Relaxed structures from a DFT study of the etch step (*O)SiF(CH3)2 + HCl(g) → *OH + SiClF(CH3)2(g) (HCl breaking the last Si-O back bond) on α-cristobalite SiO2(101) with 4.9 single silanols per nm²

They can include metastable forms, forms that only their symmetry keeps from distorting, and reference structures, such as a clean host or a free molecule. Many lattices were held, and may come from another functional. Learned potentials proposed many of the starting structures, and made any amorphous part.

A slab (2 C, 1 F, 21 H, 64 O and 33 Si atoms), relaxed in r2SCAN+rVV10 with the first 40 atoms held:
121
Lattice="12.8567 0 0 -2.0524 12.6918 0 0 0 27.5" pbc="T T F"
H 7.08 2.814 6
H 3.353 5.987 6
H -0.375 9.16 6
H 8.755 12.333 6
H 1.73 0.184 6.474
H 10.859 3.357 6.474
H 7.132 6.53 6.474
H 3.405 9.703 6.474
O 5.86 1.102 7.332
O 2.133 4.275 7.332
O 11.262 7.448 7.332
O 7.535 10.621 7.332
Si 6.589 2.542 7.355
Si 2.862 5.715 7.355
Si -0.866 8.888 7.355
Si 8.264 12.061 7.355
Si 2.254 0.295 7.843
O 9.267 0.518 7.773
Si 11.383 3.467 7.843
O 5.539 3.691 7.773
Si 7.656 6.64 7.843
O 1.812 6.864 7.773
Si 3.929 9.813 7.843
O 10.941 10.037 7.773
O 0 2.816 7.898
O 9.129 5.989 7.898
O 5.402 9.162 7.898
O 1.675 12.335 7.898
Si 5.232 0.017 8.345
O 2.383 1.84 8.29
Si 1.505 3.19 8.345
O 11.512 5.013 8.29
Si 10.634 6.363 8.345
O 7.785 8.186 8.29
Si 6.907 9.536 8.345
O 4.058 11.358 8.29
O 7.806 2.577 8.414
O 4.078 5.75 8.414
O 0.351 8.923 8.414
O 9.481 12.096 8.414
Si 9.108 1.722 8.849
O 10.409 2.678 8.864
Si 5.378 4.89 8.854
O 6.679 5.848 8.866
Si 1.651 8.068 8.86
O 2.956 9.02 8.866
Si 10.776 11.238 8.85
O -0.773 12.188 8.868
O 5.272 0.64 9.832
O 1.536 3.83 9.825
O 10.662 7.012 9.82
O 6.914 10.159 9.833
O 8.931 1.152 10.349
O 5.184 4.291 10.343
O 10.53 10.671 10.342
O 1.458 7.532 10.375
O 0.09 2.15 11.231
O 9.163 5.365 11.209
O 1.75 11.66 11.231
Si 4.594 0.382 11.268
Si 0.869 3.571 11.266
Si 9.974 6.767 11.253
O 5.459 8.537 11.311
Si 6.257 9.946 11.289
O 3.566 1.592 11.576
O -0.154 4.775 11.6
O 8.967 7.981 11.591
O 5.268 11.183 11.604
Si 9.409 1.396 11.876
Si 5.65 4.509 11.881
Si 1.914 7.714 11.923
Si 11.042 10.859 11.865
O -0.344 10.221 12.013
O 10.869 0.767 12.148
O 7.13 3.914 12.137
O 9.537 2.965 12.235
O 5.751 6.078 12.232
O 3.384 7.1 12.16
O -1.673 12.42 12.263
O 5.735 0.405 12.418
Si 12.423 1.119 12.375
O 2.027 3.578 12.398
Si 8.671 4.323 12.356
O 11.128 6.756 12.386
Si 4.934 7.46 12.415
O 2.012 9.269 12.369
O 7.434 9.973 12.4
Si 1.172 10.648 12.364
Si 3.346 2.7 12.738
Si -0.405 5.896 12.744
O 8.336 0.655 12.827
O 4.61 3.706 12.832
O 0.857 6.902 12.844
Si 8.74 9.091 12.753
O 10.018 10.079 12.847
Si 5.053 12.299 12.755
O -0.195 1.808 13.836
O 8.902 5.018 13.816
O 1.261 11.449 13.779
O 5.145 8.049 13.911
O 3.03 1.931 14.142
H 9.814 4.985 14.144
H 3.235 0.984 14.159
H 0.716 1.775 14.165
O -0.766 5.165 14.157
H 6.06 8.214 14.179
O 8.396 8.355 14.165
O 4.917 11.563 14.176
H -0.407 4.281 14.3
H 8.697 7.444 14.273
H 1.804 11.105 14.503
H 5.862 1.272 15.739
Si 4.54 11.621 15.755
F 3.021 11.055 15.85
C 6.552 0.674 16.344
H 7.542 1.133 16.264
H 5.443 9.437 16.342
H 6.667 10.699 16.55
C 5.61 10.458 16.694
H 6.231 0.744 17.386
H 5.395 10.488 17.765

A slab (2 C, 1 Cl, 1 F, 22 H, 64 O and 33 Si atoms), relaxed in r2SCAN+rVV10 with the first 40 atoms held:
123
Lattice="12.8567 0 0 -2.0524 12.6918 0 0 0 27.5" pbc="T T F"
H 7.08 2.814 6
H 3.353 5.987 6
H -0.375 9.16 6
H 8.755 12.333 6
H 1.73 0.184 6.474
H 10.859 3.357 6.474
H 7.132 6.53 6.474
H 3.405 9.703 6.474
O 5.86 1.102 7.332
O 2.133 4.275 7.332
O 11.262 7.448 7.332
O 7.535 10.621 7.332
Si 6.589 2.542 7.355
Si 2.862 5.715 7.355
Si -0.866 8.888 7.355
Si 8.264 12.061 7.355
Si 2.254 0.295 7.843
O 9.267 0.518 7.773
Si 11.383 3.467 7.843
O 5.539 3.691 7.773
Si 7.656 6.64 7.843
O 1.812 6.864 7.773
Si 3.929 9.813 7.843
O 10.941 10.037 7.773
O 0 2.816 7.898
O 9.129 5.989 7.898
O 5.402 9.162 7.898
O 1.675 12.335 7.898
Si 5.232 0.017 8.345
O 2.383 1.84 8.29
Si 1.505 3.19 8.345
O 11.512 5.013 8.29
Si 10.634 6.363 8.345
O 7.785 8.186 8.29
Si 6.907 9.536 8.345
O 4.058 11.358 8.29
O 7.806 2.577 8.414
O 4.078 5.75 8.414
O 0.351 8.923 8.414
O 9.481 12.096 8.414
Si 9.108 1.723 8.843
O 10.41 2.677 8.867
Si 5.379 4.891 8.854
O 6.68 5.849 8.865
Si 1.65 8.064 8.858
O 2.953 9.021 8.866
Si 10.775 11.236 8.851
O -0.772 12.187 8.868
O 5.239 0.638 9.835
O 1.553 3.835 9.822
O 10.672 7.015 9.817
O 6.905 10.173 9.831
O 8.933 1.146 10.345
O 5.212 4.293 10.347
O 10.52 10.665 10.337
O 1.46 7.485 10.354
O 0.199 2.098 11.226
O 9.237 5.325 11.208
Si 4.649 0.403 11.314
Si 0.919 3.548 11.273
Si 10.017 6.745 11.261
O 5.519 8.513 11.316
Si 6.303 9.925 11.307
O 1.88 11.652 11.392
O -0.145 4.711 11.624
O 8.988 7.932 11.62
O 3.616 1.587 11.681
O 5.293 11.131 11.695
Si 9.496 1.37 11.843
Si 11.099 10.807 11.842
Si 5.72 4.509 11.872
Si 1.962 7.652 11.89
O -0.283 10.161 11.89
O 10.958 0.738 12.064
O 7.193 3.886 12.111
O 3.44 7.031 12.076
O 9.598 2.927 12.239
O 5.84 6.074 12.232
O 2.071 9.204 12.318
O -1.603 12.36 12.269
O 5.877 0.509 12.372
Si 12.511 1.065 12.358
O 2.082 3.597 12.396
Si 8.734 4.289 12.352
O 11.187 6.74 12.378
Si 4.97 7.429 12.398
O 7.506 9.968 12.386
Si 1.198 10.563 12.392
Si -0.363 5.861 12.748
O 8.494 0.57 12.84
Si 3.401 2.751 12.793
O 4.69 3.726 12.846
O 0.926 6.831 12.829
Si 8.794 9.064 12.769
O 10.102 10.012 12.837
Si 5.12 12.318 12.769
O -0.156 1.761 13.819
O 8.951 4.968 13.82
O 5.094 8.015 13.902
O 1.054 11.143 13.889
H 9.864 4.955 14.146
H 0.707 1.636 14.236
O 3.059 2.118 14.25
O -0.743 5.161 14.171
H 5.98 8.224 14.225
O 8.435 8.349 14.185
H 8.725 7.437 14.301
O 4.891 11.74 14.26
H 7.668 12.38 14.269
H -0.348 4.3 14.357
H 1.795 11.499 14.392
H 3.669 1.49 14.653
H 6.886 2.085 14.993
Cl 8.29 11.894 15.288
F 2.809 12.651 15.48
Si 4.425 12.445 15.66
C 7.161 1.454 15.846
H 8.252 1.433 15.911
H 6.778 1.932 16.752
H 4.221 10.31 16.828
C 4.691 11.273 17.044
H 5.763 11.102 17.179
H 4.284 11.656 17.983

A slab (2 C, 1 Cl, 1 F, 22 H, 64 O and 33 Si atoms), relaxed in r2SCAN+rVV10 with the first 40 atoms held:
123
Lattice="12.8567 0 0 -2.0524 12.6918 0 0 0 27.5" pbc="T T F"
H 7.08 2.814 6
H 3.353 5.987 6
H -0.375 9.16 6
H 8.755 12.333 6
H 1.73 0.184 6.474
H 10.859 3.357 6.474
H 7.132 6.53 6.474
H 3.405 9.703 6.474
O 5.86 1.102 7.332
O 2.133 4.275 7.332
O 11.262 7.448 7.332
O 7.535 10.621 7.332
Si 6.589 2.542 7.355
Si 2.862 5.715 7.355
Si -0.866 8.888 7.355
Si 8.264 12.061 7.355
Si 2.254 0.295 7.843
O 9.267 0.518 7.773
Si 11.383 3.467 7.843
O 5.539 3.691 7.773
Si 7.656 6.64 7.843
O 1.812 6.864 7.773
Si 3.929 9.813 7.843
O 10.941 10.037 7.773
O 0 2.816 7.898
O 9.129 5.989 7.898
O 5.402 9.162 7.898
O 1.675 12.335 7.898
Si 5.232 0.017 8.345
O 2.383 1.84 8.29
Si 1.505 3.19 8.345
O 11.512 5.013 8.29
Si 10.634 6.363 8.345
O 7.785 8.186 8.29
Si 6.907 9.536 8.345
O 4.058 11.358 8.29
O 7.806 2.577 8.414
O 4.078 5.75 8.414
O 0.351 8.923 8.414
O 9.481 12.096 8.414
Si 9.108 1.72 8.851
O 10.408 2.678 8.866
Si 5.379 4.892 8.855
O 6.681 5.848 8.866
Si 1.651 8.065 8.855
O 2.954 9.021 8.865
Si 10.779 11.238 8.853
O -0.773 12.192 8.867
O 5.236 0.647 9.834
O 1.524 3.846 9.815
O 10.652 7.004 9.825
O 6.929 10.178 9.822
O 8.926 1.143 10.349
O 10.562 10.664 10.347
O 5.193 4.322 10.358
O 1.462 7.49 10.355
O 0.085 2.167 11.228
O 9.18 5.351 11.239
O 5.452 8.521 11.228
Si 4.584 0.419 11.292
Si 0.847 3.597 11.25
Si 9.971 6.766 11.263
Si 6.242 9.936 11.256
O 1.745 11.696 11.299
O 3.579 1.64 11.632
O -0.188 4.793 11.579
O 8.957 7.977 11.594
O 5.225 11.147 11.581
Si 9.401 1.36 11.883
Si 5.659 4.545 11.896
Si 1.921 7.702 11.897
Si 11.05 10.867 11.879
O 10.876 0.766 12.145
O -0.342 10.233 12.09
O 7.127 3.933 12.17
O 3.395 7.097 12.155
O 9.502 2.928 12.257
O 5.775 6.111 12.266
O 2.033 9.265 12.28
O -1.67 12.432 12.255
O 5.759 0.446 12.408
Si 12.428 1.13 12.374
O 2.013 3.645 12.368
Si 8.679 4.309 12.383
O 11.127 6.78 12.397
Si 4.94 7.49 12.378
O 7.397 9.957 12.391
Si 1.187 10.637 12.403
Si -0.409 5.908 12.736
Si 8.722 9.099 12.743
Si 5.026 12.259 12.745
O 8.352 0.564 12.821
Si 3.322 2.78 12.757
O 0.866 6.899 12.83
O 9.992 10.095 12.834
O 4.609 3.763 12.852
O -0.18 1.824 13.829
O 8.927 4.987 13.848
O 5.179 8.187 13.833
O 1.285 11.28 13.885
O -0.764 5.167 14.145
H 0.733 1.779 14.155
O 2.917 2.129 14.187
H 9.847 4.966 14.155
H 6.092 8.162 14.157
O 8.366 8.375 14.16
O 4.749 11.543 14.177
H -0.393 4.288 14.29
H 8.763 7.513 14.333
H 5.001 10.617 14.275
H 2.149 11.44 14.284
H 6.678 2.542 14.533
H 3.466 1.431 14.575
H 7.758 1.329 15.248
C 7.058 2.134 15.476
F 4.723 0.584 15.59
H 7.606 2.932 15.984
H 4.188 3.48 16.393
Si 5.665 1.534 16.512
C 4.572 2.847 17.198
H 3.722 2.416 17.731
H 5.125 3.479 17.898
Cl 6.34 0.324 18.019

A slab (2 C, 1 Cl, 1 F, 22 H, 64 O and 33 Si atoms), relaxed in r2SCAN+rVV10 with the first 40 atoms held:
123
Lattice="12.8567 0 0 -2.0524 12.6918 0 0 0 27.5" pbc="T T F"
H 7.08 2.814 6
H 3.353 5.987 6
H -0.375 9.16 6
H 8.755 12.333 6
H 1.73 0.184 6.474
H 10.859 3.357 6.474
H 7.132 6.53 6.474
H 3.405 9.703 6.474
O 5.86 1.102 7.332
O 2.133 4.275 7.332
O 11.262 7.448 7.332
O 7.535 10.621 7.332
Si 6.589 2.542 7.355
Si 2.862 5.715 7.355
Si -0.866 8.888 7.355
Si 8.264 12.061 7.355
Si 2.254 0.295 7.843
O 9.267 0.518 7.773
Si 11.383 3.467 7.843
O 5.539 3.691 7.773
Si 7.656 6.64 7.843
O 1.812 6.864 7.773
Si 3.929 9.813 7.843
O 10.941 10.037 7.773
O 0 2.816 7.898
O 9.129 5.989 7.898
O 5.402 9.162 7.898
O 1.675 12.335 7.898
Si 5.232 0.017 8.345
O 2.383 1.84 8.29
Si 1.505 3.19 8.345
O 11.512 5.013 8.29
Si 10.634 6.363 8.345
O 7.785 8.186 8.29
Si 6.907 9.536 8.345
O 4.058 11.358 8.29
O 7.806 2.577 8.414
O 4.078 5.75 8.414
O 0.351 8.923 8.414
O 9.481 12.096 8.414
Si 9.101 1.721 8.839
O 10.41 2.668 8.869
Si 5.38 4.891 8.852
O 6.68 5.849 8.864
Si 1.652 8.067 8.86
O 2.956 9.02 8.865
Si 10.775 11.238 8.853
O -0.773 12.187 8.868
O 5.276 0.641 9.833
O 1.554 3.804 9.838
O 10.677 7.01 9.821
O 6.931 10.171 9.827
O 8.853 1.14 10.327
O 5.21 4.292 10.342
O 10.518 10.681 10.347
O 1.469 7.52 10.373
O 9.263 5.297 11.206
Si 4.634 0.377 11.287
O 0.168 2.11 11.283
Si 0.94 3.536 11.303
Si 10.027 6.725 11.264
O 5.509 8.509 11.279
Si 6.298 9.919 11.287
O 1.806 11.648 11.251
O 3.613 1.577 11.633
O -0.095 4.731 11.639
O 8.987 7.904 11.627
O 5.295 11.135 11.637
Si 9.431 1.339 11.815
O 10.884 0.659 11.95
Si 5.713 4.509 11.868
Si 1.955 7.697 11.914
O -0.316 10.205 11.943
Si 11.06 10.829 11.865
O 7.192 3.896 12.101
O 3.432 7.087 12.123
O 9.579 2.887 12.234
O 5.825 6.077 12.221
Si 12.4 1.07 12.349
Si 8.738 4.267 12.348
O -1.679 12.376 12.329
O 5.811 0.4 12.406
O 2.1 3.546 12.429
O 11.192 6.729 12.385
Si 4.981 7.444 12.391
O 2.04 9.251 12.361
O 7.483 9.94 12.388
Si 1.188 10.625 12.353
O 8.428 0.57 12.847
Si 3.439 2.701 12.796
O 4.683 3.733 12.836
Si -0.344 5.872 12.761
O 0.919 6.874 12.85
Si 8.773 9.041 12.763
O 10.067 10.008 12.846
Si 5.086 12.255 12.777
O 12.48 1.822 13.79
O 8.971 4.942 13.813
O 1.211 11.394 13.781
O 5.181 8.052 13.881
H 9.884 4.922 14.137
H 3.056 1.067 14.248
O 3.33 1.993 14.246
O -0.712 5.165 14.184
H 6.096 8.184 14.167
O 8.403 8.336 14.183
O 4.971 11.573 14.221
H 8.73 7.44 14.329
H 9.374 0.352 14.413
H -0.287 4.317 14.363
H 11.977 1.41 14.507
H 1.762 11.046 14.5
Cl 10.117 0.283 15.485
F 2.997 10.755 15.692
H 5.553 1.03 15.825
Si 4.455 11.466 15.765
H 5.454 9.312 16.286
C 6.239 0.457 16.459
H 7.18 1.009 16.523
C 5.533 10.317 16.709
H 6.579 10.629 16.671
H 5.809 0.41 17.463
H 5.228 10.266 17.758

A slab (2 C, 1 Cl, 1 F, 22 H, 64 O and 33 Si atoms), relaxed in r2SCAN+rVV10 with the first 40 atoms held:
123
Lattice="12.8567 0 0 -2.0524 12.6918 0 0 0 27.5" pbc="T T F"
H 7.08 2.814 6
H 3.353 5.987 6
H -0.375 9.16 6
H 8.755 12.333 6
H 1.73 0.184 6.474
H 10.859 3.357 6.474
H 7.132 6.53 6.474
H 3.405 9.703 6.474
O 5.86 1.102 7.332
O 2.133 4.275 7.332
O 11.262 7.448 7.332
O 7.535 10.621 7.332
Si 6.589 2.542 7.355
Si 2.862 5.715 7.355
Si -0.866 8.888 7.355
Si 8.264 12.061 7.355
Si 2.254 0.295 7.843
O 9.267 0.518 7.773
Si 11.383 3.467 7.843
O 5.539 3.691 7.773
Si 7.656 6.64 7.843
O 1.812 6.864 7.773
Si 3.929 9.813 7.843
O 10.941 10.037 7.773
O 0 2.816 7.898
O 9.129 5.989 7.898
O 5.402 9.162 7.898
O 1.675 12.335 7.898
Si 5.232 0.017 8.345
O 2.383 1.84 8.29
Si 1.505 3.19 8.345
O 11.512 5.013 8.29
Si 10.634 6.363 8.345
O 7.785 8.186 8.29
Si 6.907 9.536 8.345
O 4.058 11.358 8.29
O 7.806 2.577 8.414
O 4.078 5.75 8.414
O 0.351 8.923 8.414
O 9.481 12.096 8.414
Si 9.106 1.722 8.846
O 10.409 2.675 8.866
Si 5.377 4.889 8.854
O 6.679 5.846 8.866
Si 1.651 8.067 8.86
O 2.957 9.018 8.866
Si 10.776 11.238 8.851
O -0.772 12.188 8.867
O 5.282 0.642 9.831
O 1.545 3.835 9.822
O 10.66 7.009 9.822
O 6.919 10.162 9.831
O 8.914 1.149 10.347
O 5.185 4.289 10.344
O 10.529 10.677 10.345
O 1.451 7.531 10.374
O 0.132 2.121 11.21
O 9.192 5.338 11.212
O 1.814 11.632 11.238
Si 4.629 0.368 11.276
Si 0.89 3.553 11.264
Si 9.988 6.75 11.26
O 5.5 8.507 11.303
Si 6.281 9.925 11.292
O 3.588 1.559 11.602
O -0.148 4.74 11.609
O 8.971 7.949 11.616
O 5.273 11.144 11.625
Si 9.431 1.378 11.859
Si 5.662 4.492 11.88
Si 1.924 7.695 11.919
Si 11.063 10.845 11.864
O -0.315 10.218 11.974
O 10.898 0.758 12.099
O 7.144 3.894 12.119
O 3.4 7.082 12.122
O 5.768 6.057 12.245
O 9.539 2.937 12.252
O -1.656 12.401 12.287
O 5.79 0.41 12.41
Si 12.45 1.106 12.363
O 2.052 3.565 12.389
Si 8.682 4.304 12.358
O 11.152 6.738 12.384
Si 4.947 7.44 12.401
O 2.023 9.244 12.387
O 7.464 9.969 12.394
Si 1.195 10.631 12.362
Si -0.389 5.87 12.748
O 8.411 0.577 12.842
Si 3.362 2.682 12.75
O 4.631 3.684 12.835
O 0.881 6.866 12.842
Si 8.762 9.077 12.767
O 10.058 10.04 12.842
Si 5.076 12.266 12.77
O -0.195 1.835 13.806
O 8.902 4.998 13.818
O 1.251 11.437 13.772
O 5.125 8.041 13.896
H 3.245 0.988 14.192
H 0.69 1.756 14.19
O 3.036 1.933 14.16
H 9.809 4.964 14.157
O -0.752 5.142 14.161
H 6.03 8.207 14.192
O 8.405 8.356 14.182
O 4.937 11.562 14.202
H -0.417 4.246 14.291
H 8.702 7.445 14.299
H 7.613 12.477 14.278
H 1.81 11.129 14.501
Cl 8.35 12.038 15.242
F 2.984 11.129 15.825
Si 4.577 11.454 15.787
H 6.263 1.167 16.103
H 4.972 9.085 16.182
H 6.484 10.008 16.313
C 6.848 0.394 16.612
H 7.898 0.698 16.598
C 5.417 10.012 16.552
H 5.312 10.032 17.64
H 6.521 0.356 17.654

A slab (2 C, 1 Cl, 1 F, 22 H, 64 O and 33 Si atoms), relaxed in r2SCAN+rVV10 with the first 40 atoms held:
123
Lattice="12.8567 0 0 -2.0524 12.6918 0 0 0 27.5" pbc="T T F"
H 7.08 2.814 6
H 3.353 5.987 6
H -0.375 9.16 6
H 8.755 12.333 6
H 1.73 0.184 6.474
H 10.859 3.357 6.474
H 7.132 6.53 6.474
H 3.405 9.703 6.474
O 5.86 1.102 7.332
O 2.133 4.275 7.332
O 11.262 7.448 7.332
O 7.535 10.621 7.332
Si 6.589 2.542 7.355
Si 2.862 5.715 7.355
Si -0.866 8.888 7.355
Si 8.264 12.061 7.355
Si 2.254 0.295 7.843
O 9.267 0.518 7.773
Si 11.383 3.467 7.843
O 5.539 3.691 7.773
Si 7.656 6.64 7.843
O 1.812 6.864 7.773
Si 3.929 9.813 7.843
O 10.941 10.037 7.773
O 0 2.816 7.898
O 9.129 5.989 7.898
O 5.402 9.162 7.898
O 1.675 12.335 7.898
Si 5.232 0.017 8.345
O 2.383 1.84 8.29
Si 1.505 3.19 8.345
O 11.512 5.013 8.29
Si 10.634 6.363 8.345
O 7.785 8.186 8.29
Si 6.907 9.536 8.345
O 4.058 11.358 8.29
O 7.806 2.577 8.414
O 4.078 5.75 8.414
O 0.351 8.923 8.414
O 9.481 12.096 8.414
Si 9.109 1.722 8.845
O 10.41 2.677 8.867
Si 5.379 4.892 8.853
O 6.68 5.849 8.864
Si 1.65 8.064 8.857
O 2.953 9.022 8.866
Si 10.775 11.236 8.851
O -0.772 12.187 8.868
O 5.232 0.635 9.836
O 1.553 3.837 9.821
O 10.676 7.016 9.817
O 6.907 10.175 9.83
O 8.936 1.147 10.347
O 5.209 4.296 10.347
O 10.52 10.666 10.337
O 1.462 7.482 10.353
O 0.194 2.103 11.225
O 9.232 5.332 11.205
Si 4.644 0.413 11.319
Si 0.913 3.554 11.27
Si 10.015 6.751 11.258
O 5.507 8.522 11.308
Si 6.298 9.93 11.303
O 1.868 11.666 11.416
O -0.151 4.719 11.615
O 8.988 7.94 11.611
O 3.615 1.602 11.68
O 5.293 11.143 11.684
Si 9.493 1.376 11.847
Si 11.094 10.81 11.844
Si 5.715 4.519 11.871
Si 1.959 7.654 11.889
O -0.29 10.162 11.898
O 10.955 0.747 12.076
O 7.188 3.894 12.111
O 3.436 7.036 12.085
O 9.593 2.935 12.239
O 5.839 6.084 12.226
O 2.067 9.208 12.31
O -1.606 12.365 12.266
O 5.876 0.519 12.371
Si 12.511 1.072 12.36
O 2.074 3.607 12.396
Si 8.729 4.298 12.35
O 11.181 6.743 12.379
Si 4.968 7.438 12.396
O 7.497 9.966 12.387
Si 1.191 10.564 12.403
Si -0.367 5.864 12.745
O 8.49 0.576 12.844
Si 3.396 2.765 12.792
O 4.683 3.743 12.846
O 0.92 6.836 12.828
Si 8.788 9.065 12.766
O 10.092 10.019 12.838
Si 5.117 12.324 12.764
O -0.146 1.769 13.82
O 8.947 4.981 13.816
O 5.102 8.03 13.897
O 1.052 11.117 13.911
H 9.859 4.963 14.145
H 0.727 1.662 14.222
O 3.052 2.132 14.248
O -0.742 5.156 14.166
H 5.991 8.224 14.22
O 8.434 8.339 14.178
O 4.88 11.731 14.248
H -0.356 4.288 14.337
H 8.715 7.421 14.28
H 7.681 12.355 14.267
H 1.769 11.562 14.376
H 3.682 1.531 14.665
H 7.044 2.024 15.117
Cl 8.272 11.841 15.291
F 4.847 0.032 15.408
Si 4.385 12.399 15.654
C 7.219 1.345 15.959
H 8.299 1.244 16.092
H 3.956 10.231 16.677
H 6.809 1.814 16.858
C 4.483 11.139 16.982
H 5.527 10.875 17.171
H 4.043 11.498 17.916

A slab (2 C, 1 Cl, 1 F, 22 H, 64 O and 33 Si atoms), relaxed in r2SCAN+rVV10 with the first 40 atoms held:
123
Lattice="12.8567 0 0 -2.0524 12.6918 0 0 0 27.5" pbc="T T F"
H 7.08 2.814 6
H 3.353 5.987 6
H -0.375 9.16 6
H 8.755 12.333 6
H 1.73 0.184 6.474
H 10.859 3.357 6.474
H 7.132 6.53 6.474
H 3.405 9.703 6.474
O 5.86 1.102 7.332
O 2.133 4.275 7.332
O 11.262 7.448 7.332
O 7.535 10.621 7.332
Si 6.589 2.542 7.355
Si 2.862 5.715 7.355
Si -0.866 8.888 7.355
Si 8.264 12.061 7.355
Si 2.254 0.295 7.843
O 9.267 0.518 7.773
Si 11.383 3.467 7.843
O 5.539 3.691 7.773
Si 7.656 6.64 7.843
O 1.812 6.864 7.773
Si 3.929 9.813 7.843
O 10.941 10.037 7.773
O 0 2.816 7.898
O 9.129 5.989 7.898
O 5.402 9.162 7.898
O 1.675 12.335 7.898
Si 5.232 0.017 8.345
O 2.383 1.84 8.29
Si 1.505 3.19 8.345
O 11.512 5.013 8.29
Si 10.634 6.363 8.345
O 7.785 8.186 8.29
Si 6.907 9.536 8.345
O 4.058 11.358 8.29
O 7.806 2.577 8.414
O 4.078 5.75 8.414
O 0.351 8.923 8.414
O 9.481 12.096 8.414
Si 9.108 1.722 8.848
O 10.409 2.678 8.864
Si 5.377 4.89 8.854
O 6.679 5.847 8.866
Si 1.651 8.067 8.86
O 2.956 9.02 8.866
Si 10.776 11.238 8.85
O -0.773 12.188 8.867
O 5.274 0.64 9.831
O 1.536 3.829 9.826
O 10.66 7.012 9.821
O 6.914 10.16 9.832
O 8.93 1.151 10.348
O 5.183 4.292 10.343
O 10.527 10.671 10.342
O 1.459 7.531 10.376
O 0.089 2.149 11.231
O 9.166 5.363 11.209
O 1.749 11.661 11.229
Si 4.593 0.383 11.267
Si 0.87 3.57 11.267
Si 9.976 6.765 11.255
O 5.46 8.536 11.309
Si 6.257 9.945 11.288
O 3.567 1.592 11.575
O -0.153 4.773 11.602
O 8.968 7.978 11.597
O 5.267 11.181 11.605
Si 9.41 1.393 11.875
Si 5.651 4.508 11.88
Si 1.915 7.714 11.924
Si 11.043 10.858 11.864
O -0.344 10.218 12.008
O 10.869 0.763 12.144
O 7.131 3.911 12.132
O 9.538 2.963 12.234
O 5.753 6.077 12.232
O 3.385 7.101 12.164
O -1.671 12.419 12.264
O 5.734 0.406 12.417
Si 12.423 1.117 12.375
O 2.027 3.575 12.4
Si 8.672 4.32 12.355
O 11.13 6.754 12.388
Si 4.937 7.46 12.413
O 2.012 9.269 12.369
O 7.433 9.972 12.399
Si 1.17 10.647 12.36
Si 3.348 2.699 12.74
Si -0.403 5.895 12.747
O 8.336 0.652 12.826
O 4.612 3.706 12.832
O 0.859 6.9 12.846
Si 8.741 9.092 12.753
O 10.019 10.08 12.848
Si 5.051 12.299 12.754
O -0.2 1.807 13.836
O 8.9 5.014 13.816
O 1.259 11.451 13.773
O 5.156 8.05 13.908
O 3.04 1.928 14.143
H 3.241 0.98 14.156
H 0.706 1.764 14.175
H 9.807 4.967 14.153
O -0.762 5.165 14.159
H 6.075 8.209 14.166
O 8.394 8.362 14.169
O 4.912 11.565 14.175
H -0.4 4.283 14.306
H 8.711 7.458 14.288
H 1.776 11.088 14.507
Si 4.509 11.591 15.747
H 5.792 1.231 15.78
F 3.007 10.987 15.825
H 7.471 1.099 16.311
H 5.428 9.415 16.337
C 6.486 0.628 16.374
H 6.645 10.696 16.545
C 5.591 10.438 16.689
H 6.161 0.665 17.417
H 5.365 10.483 17.757
H 7.102 8.98 18.364
Cl 7.503 9.023 19.579
